[DFT-PBEsol] Ba2Ga3Sn (space group Pmm2, #25): DOS within ~0.2 eV of EF = 0.527 states/eV per atom, VRH shear modulus G = 31.79 GPa, VRH-averaged elastic modulus E = 76.01 GPa, intraband plasma frequency ωp (isotropic average) = 2.590 eV, direction-averaged ρλ = 28.24 10⁻¹⁶ Ω m², Poisson's ratio from the Hill-averaged bulk and shear moduli = 0.196
[WC] NbP2 (space group Immm, #71): DOS within ~0.2 eV of EF = 0.144 states/eV per atom